First-principles data

[LAK on r2SCAN geometries] underdense amorphous InGaZnO4 of density 5.24 g/cm³, Zn atom (bonded to 4 O at 1.91 to 2.04 Å), defect-free, quenched sample 7 (remark: such values missed their lab check; a learned potential made the glass): quadrupole coupling C_Q of ⁶⁷Zn = 21.3 MHz